Computed values

| Crystal | Space group | Method | Alloy formation enthalpy from the P63mc parent compounds SiSn and SiGe [meV/atom] |
|---|---|---|---|
| Si$_6$SnGe$_5$ | P31m | DFT (PBEsol) | 10.71 |